Relaxed structures from a DFT study of Pd on Hf's site in HfZrO4 (P21)

They can include metastable forms and reference structures, such as a clean host or a free molecule. Learned potentials proposed many of the starting structures, and made any amorphous part.

A periodic cell (Hf15O64PdZr16, charge +2), relaxed in r2SCAN with forces of up to 0.51 eV/Å left:
96
Lattice="-0.0046 0 10.5321 10.0993 0 5.2652 -0.0023 10.1551 5.266" pbc="T T T"
O 2.103 0.572 2.127
Zr 1.165 2.571 2.471
O 2.898 3.223 3.34
O 0.137 1.309 3.842
O 5.233 1.277 3.892
O 0.17 6.608 3.895
O 0.207 3.913 4.04
O 7.866 0.726 4.495
O 2.848 5.812 4.546
O 2.856 0.741 4.574
Hf 3.878 2.532 5.106
Hf 1.169 0.007 5.416
Hf 6.206 0.034 5.452
Hf 1.184 5.12 5.452
O 2.203 8.264 5.949
O 2.195 3.305 5.96
O 7.235 3.284 5.965
O 10.027 1.309 6.377
O 4.856 1.282 6.489
O 4.886 6.358 6.475
O 4.871 3.817 6.68
O 7.273 0.779 7.132
O 2.153 0.734 7.163
O 2.177 5.795 7.183
O 7.239 5.823 7.17
Zr 1.211 2.546 7.657
Zr 6.245 7.611 7.727
Zr 6.22 2.556 7.757
Zr 1.207 7.598 7.778
Zr 8.947 5.13 8.034
Zr 8.899 0.02 8.079
Zr 3.874 5.079 8.079
Zr 3.926 10.132 8.095
O 2.863 3.253 8.613
O 7.936 3.3 8.594
O 2.942 8.272 8.597
O 8.037 8.28 8.662
O 0.121 1.096 8.967
O 5.156 1.253 9.133
O 0.188 6.283 9.12
O 5.261 6.336 9.14
O 0.173 3.659 9.319
O 5.227 3.793 9.338
O 0.199 8.875 9.336
O 5.29 8.884 9.324
O 7.833 0.793 9.791
O 2.852 5.798 9.84
O 7.898 5.767 9.844
O 2.8 0.728 9.952
Hf 8.905 2.588 10.334
Hf 3.823 2.526 10.379
Hf 3.908 7.603 10.354
Hf 8.768 7.471 10.462
Hf 6.164 0.035 10.673
Hf 1.158 5 10.652
Hf 6.181 5.048 10.713
O 7.234 3.289 11.25
O 2.24 8.372 11.198
O 2.186 3.264 11.261
O 7.21 8.393 11.267
O 9.859 1.256 11.66
O 4.796 1.28 11.762
O 4.848 6.349 11.754
O 9.903 6.345 11.773
O 4.849 3.819 11.931
O 9.912 3.811 11.907
O 9.942 8.903 11.902
O 4.848 8.902 11.951
O 7.103 0.752 12.419
O 2.14 5.744 12.423
O 7.241 5.841 12.415
Zr 1.283 7.552 12.884
Zr 6.186 2.572 13.007
Zr 6.205 7.631 13.019
Zr 8.893 5.047 13.329
Zr 3.86 5.064 13.342
Zr 3.802 10.145 13.35
O 7.907 3.246 13.879
O 2.88 8.307 13.883
O 7.946 8.352 13.879
O 5.231 6.333 14.4
O 0.375 9.798 14.536
O 5.226 3.815 14.601
O 5.249 8.87 14.602
O 7.878 5.842 15.083
Hf 8.841 2.471 15.631
Hf 3.904 7.593 15.619
Hf 8.928 7.6 15.623
Hf 6.22 5.067 15.969
Pd 1.274 10.049 16.296
O 7.346 8.475 16.58
O 9.925 6.319 16.96
O 9.879 3.806 17.204
O 9.971 8.848 17.222
O 4.887 8.878 17.188
Zr 8.73 10.085 18.41

A periodic cell (Hf15O64PdZr16), relaxed in r2SCAN with forces of up to 0.20 eV/Å left:
96
Lattice="-0.0046 0 10.5321 10.0993 0 5.2652 -0.0023 10.1551 5.266" pbc="T T T"
O 2.123 0.644 1.914
Zr 1.134 2.544 2.436
Zr 3.887 0.002 2.802
O 2.876 3.218 3.316
O 0.175 1.29 3.876
O 5.222 1.275 3.863
O 0.184 6.386 3.867
O 0.187 3.839 4.055
O 2.833 0.742 4.53
O 7.862 0.753 4.563
O 2.857 5.803 4.562
Hf 3.848 2.548 5.09
Hf 1.158 0.026 5.43
Hf 6.203 0.019 5.439
Hf 1.169 5.101 5.439
O 2.195 8.245 5.949
O 2.188 3.307 5.955
O 7.236 3.268 5.972
O 4.82 1.278 6.457
O 9.805 1.33 6.535
O 4.873 6.343 6.451
O 4.861 3.809 6.681
O 2.135 0.721 7.18
O 7.15 0.692 7.209
O 2.157 5.813 7.188
O 7.212 5.798 7.183
Zr 6.211 2.54 7.741
Zr 1.148 2.562 7.739
Zr 6.246 7.622 7.727
Zr 1.172 7.615 7.789
Zr 8.904 0.059 8.057
Zr 3.86 5.074 8.066
Zr 8.916 5.11 8.067
O 2.871 3.24 8.617
O 7.922 3.271 8.605
O 2.896 8.319 8.598
O 7.982 8.316 8.597
O 0.048 1.381 9.023
O 5.152 1.262 9.134
O 5.228 6.345 9.113
O 0.174 6.369 9.145
O 5.218 3.801 9.345
O 0.178 3.855 9.331
O 0.185 8.912 9.331
O 5.25 8.89 9.316
O 7.862 0.776 9.807
O 2.837 5.827 9.826
O 7.896 5.833 9.835
O 2.807 0.658 9.869
Hf 3.828 2.523 10.378
Hf 8.917 2.571 10.355
Hf 3.875 7.617 10.36
Hf 8.93 7.641 10.351
Hf 6.204 0.02 10.7
Hf 1.155 5.097 10.706
Hf 6.217 5.074 10.693
O 2.175 3.289 11.233
O 7.237 3.286 11.234
O 2.202 8.371 11.226
O 7.259 8.374 11.223
O 4.83 1.27 11.742
O 9.885 1.291 11.693
O 4.848 6.347 11.716
O 9.891 6.385 11.749
O 4.849 3.805 11.933
O 9.897 3.838 11.928
O 4.856 8.885 11.924
O 9.954 8.919 11.911
O 7.191 0.724 12.447
O 7.191 5.792 12.447
O 2.145 5.8 12.454
Zr 6.219 2.557 13.005
Zr 1.189 7.648 12.997
Zr 6.241 7.634 12.98
Zr 8.916 0.047 13.328
Zr 3.844 5.071 13.319
Zr 8.895 5.104 13.335
Zr 3.816 10.147 13.327
O 7.973 8.321 13.839
O 7.894 3.303 13.887
O 2.92 8.29 13.865
O 5.229 6.344 14.374
O 5.211 3.813 14.605
O 5.277 8.881 14.579
O 0.24 8.956 14.626
O 7.886 5.847 15.103
Hf 8.932 2.531 15.616
Hf 3.942 7.589 15.586
Hf 8.915 7.641 15.632
Hf 6.231 5.053 15.966
Pd 1.261 9.93 16.118
O 7.245 8.385 16.493
O 9.898 6.383 17
O 9.907 3.85 17.194
O 4.854 8.879 17.182
O 9.921 8.912 17.208

A periodic cell (Hf15O64PdZr16, charge -2), relaxed in r2SCAN with forces of up to 0.13 eV/Å left:
96
Lattice="-0.0046 0 10.5321 10.0993 0 5.2652 -0.0023 10.1551 5.266" pbc="T T T"
O 2.161 0.783 1.933
Zr 1.166 2.577 2.465
Zr 3.85 0.007 2.775
O 2.884 3.245 3.337
O 5.213 1.272 3.84
O 0.189 1.285 3.861
O 0.195 6.339 3.879
O 0.186 3.82 4.058
O 2.841 0.744 4.548
O 7.861 0.775 4.545
O 2.885 5.73 4.557
Hf 3.875 2.538 5.077
Hf 1.153 0.02 5.416
Hf 1.178 5.093 5.436
O 2.181 3.241 5.933
O 7.242 3.282 5.951
O 2.193 7.985 5.996
O 4.839 1.274 6.444
O 4.83 6.334 6.457
O 9.702 1.315 6.555
O 4.857 3.801 6.665
O 2.136 0.709 7.185
O 7.151 0.672 7.195
O 7.185 5.779 7.185
O 2.083 5.628 7.251
Zr 6.234 2.534 7.719
Zr 1.182 2.578 7.705
Zr 1.154 7.647 7.659
Zr 6.2 7.631 7.722
Zr 3.846 0.005 8.068
Zr 3.85 5.084 8.061
Zr 8.905 5.109 8.071
O 2.899 3.234 8.608
O 7.941 3.248 8.585
O 7.857 8.345 8.619
O 2.858 8.361 8.611
O 0.111 1.33 9.037
O 5.26 1.282 9.115
O 0.158 6.378 9.136
O 5.216 6.362 9.121
O 0.208 3.841 9.332
O 5.244 3.827 9.331
O 0.167 8.917 9.317
O 5.209 8.902 9.311
O 7.895 0.736 9.823
O 2.972 0.763 9.804
O 7.897 5.822 9.816
O 2.836 5.854 9.821
Hf 8.923 2.533 10.348
Hf 3.84 7.643 10.349
Hf 3.885 2.562 10.359
Hf 8.98 7.682 10.361
Hf 6.212 0.003 10.678
Pd 1.215 0.811 10.698
Hf 1.163 5.135 10.713
Hf 6.232 5.097 10.696
Hf 6.214 10.146 10.689
O 7.253 3.28 11.211
O 7.213 8.348 11.206
O 2.165 8.378 11.227
O 2.296 3.444 11.279
O 4.862 1.287 11.718
O 9.895 1.283 11.71
O 9.876 6.314 11.717
O 4.835 6.351 11.707
O 4.912 3.815 11.948
O 9.898 3.804 11.919
O 4.834 8.886 11.906
O 9.782 8.788 11.983
O 7.189 0.7 12.435
O 7.2 5.791 12.447
O 2.135 5.845 12.468
Zr 6.243 2.535 12.993
Zr 6.207 7.636 12.976
Zr 1.13 7.696 13.03
Zr 3.833 5.077 13.29
Zr 8.922 5.107 13.319
Zr 8.921 10.137 13.296
O 7.936 3.273 13.857
O 2.899 8.307 13.852
O 7.889 8.306 13.896
O 5.224 6.334 14.365
O 0.104 8.853 14.467
O 5.241 3.801 14.595
O 5.244 8.898 14.567
O 7.889 5.802 15.1
Hf 8.907 2.561 15.603
Hf 3.839 7.593 15.599
Hf 8.908 7.636 15.61
Hf 6.202 5.08 15.953
O 7.213 8.343 16.491
O 9.868 6.382 17.02
O 9.864 8.913 17.134
O 9.933 3.841 17.179
O 4.828 8.892 17.176
Zr 8.913 10.135 18.599

A periodic cell (Hf15O64PdZr16, charge -3, atomic moments summing to 1 μB), relaxed in r2SCAN with forces of up to 0.12 eV/Å left:
96
Lattice="-0.0046 0 10.5321 10.0993 0 5.2652 -0.0023 10.1551 5.266" pbc="T T T"
O 2.216 0.789 1.932
Zr 1.164 2.504 2.417
Zr 3.848 0.024 2.771
O 2.888 3.227 3.356
O 0.222 1.262 3.89
O 5.224 1.28 3.857
O 0.213 6.334 3.906
O 0.193 3.805 4.113
O 2.868 0.722 4.572
O 7.842 0.729 4.586
O 2.912 5.682 4.606
Hf 3.863 2.538 5.095
Hf 1.194 5.048 5.503
O 2.204 3.207 6.001
O 7.254 3.254 5.987
O 2.143 7.832 5.985
O 4.823 1.282 6.489
O 4.88 6.338 6.47
O 9.713 1.381 6.64
O 4.885 3.812 6.697
O 2.141 0.602 7.142
O 7.129 0.647 7.233
O 7.212 5.769 7.219
O 2.103 5.671 7.28
Zr 6.255 2.536 7.745
Zr 1.126 7.606 7.73
Zr 6.237 7.633 7.755
Zr 1.294 2.435 7.86
Zr 8.955 0.015 8.01
Zr 3.85 0.019 8.116
Zr 3.882 5.142 8.069
Zr 8.933 5.085 8.111
O 7.952 3.244 8.626
O 2.917 3.442 8.617
O 7.894 8.319 8.643
O 2.863 8.35 8.592
O 5.232 1.283 9.164
O 0.162 6.348 9.159
O 5.245 6.383 9.155
O 5.285 3.849 9.347
O 0.168 8.892 9.313
O 5.224 8.902 9.332
O 0.207 3.826 9.404
O 2.677 1.25 9.472
O 7.903 0.743 9.831
O 7.913 5.826 9.851
O 2.854 5.873 9.861
Hf 3.884 2.635 10.342
Hf 8.966 2.525 10.4
Hf 3.856 7.648 10.37
Hf 8.999 7.675 10.382
Hf 6.229 0.015 10.698
Hf 1.169 5.12 10.733
Hf 6.257 5.109 10.732
Hf 6.194 10.147 10.715
Hf 1.156 10.153 10.666
O 2.152 8.322 11.216
O 7.216 8.335 11.224
O 7.283 3.293 11.25
O 2.256 3.394 11.281
O 9.921 1.239 11.701
O 4.838 1.29 11.694
O 4.849 6.362 11.731
O 9.863 6.277 11.75
O 4.818 8.896 11.933
O 9.952 3.748 12.009
O 4.911 3.83 11.969
O 9.81 8.779 11.991
O 7.186 0.713 12.452
O 2.144 5.82 12.499
O 7.206 5.782 12.49
Zr 6.241 2.547 13.017
Zr 6.226 7.638 12.987
Zr 1.117 7.672 13.012
Zr 8.937 5.04 13.345
Zr 3.83 5.064 13.335
O 7.891 3.286 13.913
O 2.893 8.288 13.876
O 7.897 8.303 13.908
O 10.065 1.386 14.259
O 5.227 6.345 14.391
O 0.137 8.858 14.474
O 5.241 3.806 14.621
O 5.252 8.904 14.579
O 7.899 5.806 15.132
Hf 8.961 2.478 15.648
Hf 3.903 7.562 15.62
Hf 8.9 7.63 15.618
Pd 2.137 9.782 15.832
Hf 6.242 5.044 15.983
O 7.229 8.354 16.51
O 9.88 6.38 17.036
O 9.862 8.893 17.139
O 9.951 3.866 17.227
O 4.861 8.872 17.201
Zr 8.927 10.151 18.607

A periodic cell (Hf15O64PdZr16, charge -3, atomic moments summing to 1 μB), relaxed in r2SCAN with forces of up to 0.14 eV/Å left:
96
Lattice="-0.0046 0 10.5321 10.0993 0 5.2652 -0.0023 10.1551 5.266" pbc="T T T"
O 2.198 0.781 2.031
Zr 1.17 2.534 2.415
Zr 3.861 0.018 2.78
O 2.887 3.233 3.34
O 0.221 1.289 3.882
O 5.229 1.281 3.855
O 0.207 6.356 3.882
O 0.191 3.834 4.051
O 2.884 0.722 4.605
O 7.856 0.753 4.56
O 2.897 5.714 4.561
Hf 3.87 2.542 5.081
Hf 1.167 0.027 5.413
Hf 1.183 5.097 5.437
O 2.175 3.239 5.931
O 7.245 3.276 5.947
O 2.186 7.943 5.978
O 4.834 1.282 6.464
O 4.84 6.333 6.454
O 9.604 1.385 6.658
O 4.862 3.804 6.667
O 7.118 0.636 7.215
O 2.122 0.696 7.209
O 7.192 5.775 7.187
O 2.082 5.616 7.259
Zr 6.247 2.535 7.714
Zr 1.171 2.57 7.713
Zr 6.203 7.63 7.719
Zr 1.157 7.656 7.657
Zr 8.927 0.002 8.041
Zr 3.864 0.024 8.082
Zr 3.852 5.076 8.066
Zr 8.922 5.112 8.072
O 2.906 3.224 8.602
O 7.944 3.259 8.587
O 2.873 8.346 8.603
O 7.871 8.321 8.612
O 5.328 1.296 9.131
O 0.166 6.389 9.139
O 5.227 6.356 9.116
O 5.24 3.827 9.334
O 0.222 3.858 9.331
O 0.177 8.923 9.314
O 5.229 8.893 9.312
O 3.06 0.748 9.789
O 7.917 0.731 9.832
O 7.91 5.817 9.821
O 2.846 5.853 9.821
Hf 8.944 2.544 10.342
Hf 3.853 7.641 10.347
Hf 3.873 2.534 10.352
Hf 8.99 7.695 10.36
Hf 6.212 0.017 10.674
Pd 1.171 0.762 10.665
Hf 1.167 5.145 10.719
Hf 6.241 5.086 10.695
Hf 6.21 10.147 10.7
O 7.264 3.273 11.211
O 7.221 8.339 11.204
O 2.17 8.367 11.219
O 2.321 3.471 11.286
O 4.871 1.291 11.732
O 9.903 1.284 11.676
O 4.844 6.343 11.699
O 9.877 6.322 11.723
O 9.895 3.81 11.918
O 4.837 8.876 11.9
O 4.93 3.816 11.957
O 9.795 8.806 11.979
O 7.186 0.708 12.437
O 7.205 5.786 12.45
O 2.139 5.86 12.473
Zr 6.247 2.547 13.005
Zr 6.213 7.633 12.97
Zr 1.142 7.713 13.031
Zr 3.826 5.06 13.286
Zr 8.927 5.109 13.328
O 7.921 3.305 13.873
O 2.914 8.303 13.851
O 7.9 8.291 13.891
O 10.087 1.396 14.203
O 5.225 6.334 14.36
O 0.112 8.876 14.464
O 5.239 3.805 14.6
O 5.264 8.898 14.561
O 7.896 5.816 15.108
Hf 8.937 2.535 15.608
Hf 3.851 7.591 15.591
Hf 8.915 7.648 15.607
Hf 6.214 5.07 15.952
O 7.225 8.355 16.495
O 9.872 6.399 17.025
O 9.874 8.919 17.129
O 9.946 3.868 17.162
O 4.83 8.89 17.163
Zr 8.901 10.137 18.571

A periodic cell (Hf15O64PdZr16, charge -4), relaxed in r2SCAN with forces of up to 0.13 eV/Å left:
96
Lattice="-0.0046 0 10.5321 10.0993 0 5.2652 -0.0023 10.1551 5.266" pbc="T T T"
O 2.129 0.835 2.066
Zr 1.143 2.543 2.415
Zr 3.807 0.034 2.714
O 2.869 3.262 3.341
O 5.199 1.291 3.816
O 0.183 1.283 3.884
O 0.207 6.325 3.871
O 0.165 3.81 4.084
O 2.876 0.713 4.591
O 7.823 0.739 4.553
O 2.909 5.673 4.601
Hf 3.854 2.544 5.069
Hf 1.144 0.007 5.367
Hf 6.164 0.015 5.42
Hf 1.179 5.04 5.472
O 2.164 7.917 5.931
O 2.183 3.19 5.981
O 7.227 3.256 5.955
O 4.871 6.367 6.434
O 4.825 1.317 6.456
O 9.681 1.403 6.62
O 4.865 3.84 6.665
O 2.092 0.536 7.141
O 7.113 0.649 7.207
O 2.1 5.714 7.224
O 7.202 5.782 7.182
Zr 6.22 2.532 7.711
Zr 1.123 7.637 7.664
Zr 6.228 7.653 7.715
Zr 1.29 2.423 7.845
Zr 8.943 0.031 7.975
Zr 3.87 5.176 8.034
Zr 8.915 5.091 8.07
O 2.864 8.346 8.546
O 7.93 3.25 8.593
O 2.888 3.496 8.582
O 7.881 8.336 8.609
O 0.166 6.362 9.109
O 5.241 6.399 9.123
O 5.213 1.277 9.152
O 5.271 3.861 9.311
O 0.168 8.908 9.256
O 5.211 8.919 9.297
O 2.661 1.317 9.399
O 0.197 3.824 9.362
O 7.885 0.746 9.802
O 7.901 5.838 9.814
O 2.855 5.881 9.837
Hf 3.87 2.652 10.302
Hf 3.851 7.671 10.34
Hf 8.995 7.691 10.334
Hf 8.939 2.526 10.374
Hf 6.197 0.03 10.672
Hf 1.16 5.118 10.687
Hf 6.243 5.124 10.701
O 2.12 8.307 11.146
O 7.257 3.308 11.217
O 2.225 3.371 11.238
O 7.207 8.347 11.184
O 4.83 1.334 11.682
O 9.909 1.257 11.682
O 9.864 6.297 11.703
O 4.844 6.384 11.699
O 4.89 3.865 11.944
O 9.801 8.803 11.934
O 4.808 8.924 11.888
O 9.938 3.764 11.978
O 7.183 0.735 12.414
O 7.205 5.792 12.448
O 2.1 5.754 12.461
Zr 6.215 7.659 12.945
Zr 6.213 2.563 12.991
Zr 1.123 7.659 12.967
Zr 8.925 -0.001 13.304
Zr 3.818 5.103 13.32
Zr 8.929 5.054 13.313
Zr 3.766 10.098 13.436
O 3.003 8.036 13.689
O 7.878 3.302 13.878
O 7.909 8.293 13.857
O 10.048 1.385 14.241
O 5.261 6.332 14.367
O 0.137 8.84 14.409
O 5.292 8.887 14.53
O 5.23 3.812 14.59
O 7.908 5.803 15.107
Hf 8.939 2.488 15.618
Hf 3.885 7.587 15.554
Hf 8.901 7.643 15.578
Pd 2.338 9.863 15.81
Hf 6.228 5.064 15.947
O 7.235 8.363 16.471
O 9.877 6.395 16.994
O 9.849 8.907 17.084
O 9.91 3.885 17.176
O 4.897 8.901 17.179

A periodic cell (Hf31O128PdZr32, charge -2), relaxed in r2SCAN:
192
Lattice="10.1016 -10.1551 -0.0009 -10.1016 -10.1551 0.0009 -10.097 0 -10.5312" pbc="T T T"
Hf -13.962 -15.252 -10.358
Hf -8.935 -15.178 -10.358
Hf -13.991 -10.139 -10.381
Hf -8.921 -10.115 -10.352
Hf -13.962 -5.059 -10.365
Hf -3.87 -10.148 -10.349
Hf -8.867 -4.961 -10.304
Pd -18.82 -10.328 -10.242
O -7.918 -6.92 -9.87
O -8.017 -2.694 -9.879
O -7.897 -16.974 -9.826
O -12.969 -11.935 -9.83
O -7.902 -11.931 -9.837
O -2.815 -11.941 -9.829
O -12.948 -6.863 -9.839
O -2.843 -6.872 -9.822
O -10.297 -13.897 -9.324
O -5.242 -13.948 -9.347
O -15.339 -8.874 -9.331
O -5.261 -8.875 -9.339
O -10.297 -8.845 -9.332
O -10.391 -3.779 -9.268
O -5.248 -3.842 -9.31
O -15.405 -11.442 -9.17
O -10.298 -6.31 -9.153
O -5.232 -16.49 -9.124
O -10.257 -16.401 -9.136
O -10.287 -11.38 -9.134
O -5.234 -11.421 -9.127
O -0.083 -11.366 -9.148
O -0.448 -8.701 -9.101
O -5.223 -6.359 -9.121
O -7.943 -19.557 -8.607
O -12.992 -14.505 -8.604
O -7.937 -14.476 -8.603
O -2.927 -14.543 -8.585
O -2.968 -9.499 -8.557
O -13.004 -9.445 -8.614
O -7.948 -9.442 -8.596
O -8.072 -4.686 -8.407
Zr -8.966 -17.751 -8.105
Zr -13.986 -12.675 -8.073
Zr -3.849 -12.672 -8.069
Zr -8.917 -12.647 -8.066
Zr -13.968 -7.592 -8.075
Zr -3.846 -7.619 -8.062
Zr -8.904 -7.543 -8.088
Zr -8.926 -2.575 -8.054
Zr -16.345 -10.127 -7.755
Zr -11.281 -15.191 -7.726
Zr -6.241 -15.219 -7.741
Zr -11.286 -10.111 -7.741
Zr -6.227 -10.122 -7.733
Zr -1.152 -10.094 -7.73
Zr -6.226 -5.111 -7.703
Zr -11.286 -5.046 -7.736
O -7.219 -17.054 -7.188
O -12.268 -11.973 -7.193
O -7.205 -11.963 -7.185
O -2.132 -11.997 -7.205
O -7.156 -6.985 -7.186
O -12.254 -6.903 -7.202
O -2.166 -6.868 -7.173
O -7.206 -1.841 -7.238
O -9.915 -13.927 -6.66
O -4.876 -13.945 -6.677
O -14.971 -8.867 -6.679
O -9.911 -8.852 -6.699
O -4.859 -3.791 -6.659
O -4.866 -8.868 -6.65
O 0.225 -8.853 -6.597
O -9.921 -3.783 -6.631
O -9.914 -16.462 -6.464
O -4.854 -16.484 -6.469
O -14.96 -11.402 -6.481
O -9.91 -11.392 -6.477
O -4.84 -11.406 -6.468
O 0.188 -11.386 -6.458
O -9.902 -6.316 -6.467
O -4.852 -6.33 -6.443
O -7.25 -14.476 -5.959
O -2.201 -14.471 -5.963
O -12.304 -9.397 -5.974
O -2.197 -9.376 -5.962
O 2.863 -9.423 -5.972
O -2.195 -4.311 -5.951
O -7.229 -9.424 -5.948
O -7.23 -4.326 -5.929
Hf -6.231 -17.76 -5.454
Hf -11.274 -12.662 -5.436
Hf -6.217 -12.671 -5.439
Hf -1.17 -12.662 -5.436
Hf -11.264 -7.593 -5.449
Hf -6.219 -7.613 -5.412
Hf -1.164 -7.581 -5.424
Hf -6.217 -2.525 -5.442
Hf -8.928 -15.201 -5.085
Hf -3.87 -15.217 -5.102
Hf -13.981 -10.134 -5.098
Hf -8.923 -10.129 -5.11
Hf -3.878 -10.128 -5.092
Hf 1.167 -10.122 -5.091
Hf -8.929 -5.053 -5.085
Hf -3.869 -5.055 -5.082
O -2.837 -17.012 -4.574
O -7.901 -11.942 -4.564
O -2.846 -11.922 -4.567
O 2.205 -11.944 -4.582
O -7.898 -6.852 -4.58
O -2.848 -6.856 -4.552
O 2.201 -6.852 -4.573
O -2.851 -1.779 -4.565
O -5.24 -13.946 -4.077
O -0.196 -13.928 -4.055
O -10.279 -8.858 -4.129
O 4.851 -8.873 -4.079
O -5.24 -3.78 -4.059
O -5.242 -8.867 -4.045
O -0.206 -8.848 -4.035
O -0.192 -3.765 -4.048
O -5.211 -16.501 -3.883
O -0.186 -16.47 -3.862
O -10.293 -11.388 -3.887
O -5.238 -11.408 -3.875
O -0.177 -11.39 -3.859
O 4.879 -11.406 -3.862
O -0.182 -6.306 -3.858
O -5.223 -6.324 -3.845
O -2.888 -19.579 -3.354
O -7.95 -14.52 -3.324
O -2.894 -14.5 -3.347
O 2.15 -14.508 -3.328
O -7.96 -9.449 -3.338
O -2.891 -9.426 -3.339
O 2.149 -9.438 -3.343
O -2.884 -4.349 -3.333
Zr -3.851 -17.751 -2.793
Zr -3.874 -12.658 -2.8
Zr 1.184 -12.656 -2.799
Zr -8.925 -12.624 -2.791
Zr -8.934 -7.587 -2.792
Zr -3.864 -7.587 -2.779
Zr 1.183 -7.573 -2.791
Zr -3.844 -2.51 -2.784
Zr -6.226 -15.249 -2.504
Zr -1.189 -15.198 -2.451
Zr -11.259 -10.105 -2.467
Zr -1.182 -10.11 -2.456
Zr 3.869 -10.123 -2.474
Zr -6.234 -5.053 -2.457
Zr -6.258 -10.146 -2.431
Zr -1.161 -5.019 -2.43
O 2.942 -6.984 -1.984
O -2.191 -16.99 -1.908
O -7.175 -12.043 -1.913
O -2.152 -11.961 -1.929
O 2.9 -11.972 -1.932
O -7.208 -6.892 -1.924
O -2.142 -6.871 -1.917
O -2.121 -1.816 -1.913
O -10.094 -8.717 -1.548
O -4.859 -13.957 -1.409
O 0.173 -13.906 -1.395
O -4.871 -8.868 -1.401
O 5.235 -8.88 -1.411
O 0.184 -8.837 -1.391
O -4.864 -3.79 -1.407
O 0.207 -3.742 -1.37
O -4.837 -16.501 -1.208
O 0.205 -16.429 -1.193
O -4.831 -11.41 -1.224
O 0.197 -11.376 -1.198
O 5.255 -11.413 -1.199
O -9.835 -11.333 -1.239
O -4.862 -6.332 -1.188
O 0.232 -6.273 -1.192
O -2.206 -14.452 -0.686
O 2.851 -14.463 -0.701
O -7.221 -9.409 -0.709
O -2.208 -9.386 -0.699
O 2.858 -9.423 -0.7
O 7.877 -9.398 -0.685
O 2.979 -4.577 -0.709
O -2.19 -4.298 -0.69
Hf -1.142 -17.783 -0.164
Hf -6.229 -12.794 -0.195
Hf -1.18 -12.651 -0.17
Hf 3.879 -12.675 -0.17
Hf -6.267 -7.619 -0.165
Hf -1.145 -7.556 -0.165
Hf 3.875 -7.6 -0.185
Hf -1.091 -2.442 -0.163
